First-principles data

## LaSbO4 (lanthanum orthoantimonate) (space group C2/c, no. 15)
PBEsol+D3(BJ) results
remark: doubtful: it includes the strain energy of another functional's geometry
formation energy: -2.49 eV per atom

## NiAl (nickel monoaluminide) (space group I41/amd, no. 141)
DFT-r2SCAN results
density of states within about 0.4 eV of the Fermi level: 0.261 states/eV per atom

## BaSrZn6In (space group P3m1)
DFT (LDA) results
volume: 20.1 Å³ per atom

## AgCoY4 (space group C2/c, no. 15), (1 0 0)-oriented surface, 12.2 Å film
HISS results
computed band gap: 0.00 eV